Task: estimate the r²SCAN+U result for LiVO2 (No. 141).
Answer: formation energy -2.46 eV per atom

Task: estimate the r²SCAN+rVV10 result for Ba2AcN2Cl (No. 8) (no spin).
Answer: density 6.27 g/cm³ and cohesive energy 4.75 eV/atom

Q: What does r²SCAN, of the electrons alone, at long wavelengths give for perovskite CaHfO3?
A: The refractive index is 2.022 and the birefringence is 0.017.

Q: What does HSE06 give for TlIF4 (C2/m)?
A: The static dielectric constant is 11.6.

Task: estimate the r²SCAN result for HfNb3Ga2C2 (No. 156).
Answer: density 8.69 g/cm³, energy above competing phases 10 meV/atom, cohesive energy 6.49 eV/atom and states at Fermi level 0.35 per eV per atom

Task: estimate the r²SCAN result for KInW2O8 (No. 164).
Answer: formation energy -2.24 eV per atom

Q: What does TASK give for GaF2 (No. 36)?
A: The theoretical band gap is 4.60 eV.

Q: What does PBEsol, harmonic give for RbAsCl6 (No. 148) (element: Rb)?
A: The frequency of the lowest optical phonon at the zone's centre by PBEsol (negative if imaginary) is 36 cm⁻¹, the highest phonon at Γ without the LO shift by PBEsol is 315 cm⁻¹, the lowest phonon among the waves that double the cell (negative if imaginary) by PBEsol is 7 cm⁻¹, the most imaginary phonon (negative, or 0 if there is none) by PBEsol is 0 cm⁻¹, the top of the phonon spectrum by PBEsol is 345 cm⁻¹ and the mean phonon frequency by PBEsol is 158 cm⁻¹.